Simulation summary

the orthorhombic HgZn4Te5 (100) surface [#44] (4.3 Å film) was studied in HSE06, where its E_surf equals 0.18 J/m². Within HSE06, the (110) surface of Ba2SrCa [F-43m] (9.9 Å film) (remark: doubtful: it includes the strain energy of another functional's geometry) is found to have an E_surf of 0.34 J/m². the orthorhombic lead dioxide (001) surface [#58] (8.5 Å film) was studied in GGA-PBEsol, where its E_surf equals 1.32 J/m². Within rigid-ion Morse (force field), the monoclinic Ba2MgO3 (001) surface [#15] (6.2 Å film) is found to have an E_surf of 0.92 J/m². The (11-20) surface of SrRhAs [P63/mmc] (8.3 Å film) was studied in PET-OMat-S (machine-learned potential), where its E_surf equals 0.81 J/m². the rhombohedral B4P2AsSb (11-20) surface [#160] (6.7 Å film) was studied in vdW-DF2 (remark: doubtful: it includes the strain energy of another functional's geometry), where its E_surf equals 0.98 J/m². Within PET-OMat-S (machine-learned potential), the tetragonal CeTiGe (001) surface [#139] (7.9 Å film) is found to have an E_surf of 0.41 J/m². The (001) surface of LiCrGe2O6 [C2/c] (10.2 Å film) was studied in BEEF-vdW (remark: doubtful: it includes the strain energy of another functional's geometry), where its E_surf equals 1.11 J/m². Within HISS+SOC, the orthorhombic PbSn2Te3 (010) surface [#71] (6.3 Å film) (remark: doubtful: it includes the strain energy of another functional's geometry) is found to have an E_surf of 0.11 J/m². Within HSE12, the orthorhombic VNi3 (100) surface [#59] (8.1 Å film) (remark: doubtful: it includes the strain energy of another functional's geometry) is found to have an E_surf of 2.38 J/m². Within BLYP, the (11-20) surface of CaSnO3 [R-3] (11.0 Å film) (remark: doubtful: it includes the strain energy of another functional's geometry) is found to have an E_surf of 0.94 J/m². Within r²SCAN+D3(BJ), the rhombohedral YLuO3 (11-20) surface [#161] (8.5 Å film) is found to have an E_surf of 1.61 J/m². The (10-10) surface of RbKNaSb [P-3m1] (9.7 Å film) was studied in GGA-PBEsol, where its E_surf equals 0.43 J/m². Within PET-OMAD-S (machine-learned potential), the tetragonal Hf4AlP (101) surface [#124] (4.1 Å film) is found to have an E_surf of 1.90 J/m². Within GGA-PBEsol, the monoclinic lanthanum disilicate (110) surface [#12] (11.4 Å film) is found to have an E_surf of 0.80 J/m². the tetragonal Sc3SiN (100) surface [#127] (9.1 Å film) was studied in LDA (remark: doubtful: it includes the strain energy of another functional's geometry), where its E_surf equals 1.69 J/m².